Computed values

- ZrTi2N3 (P-3m1), +0.75% uniaxial strain along [0001]: rev-vdW-DF2 DOS near EF (about ±0.2 eV) 0.372 states/eV per atom, strain energy 0.627 meV atom⁻¹, uniaxial stress σ (positive in tension) 2.547 GPa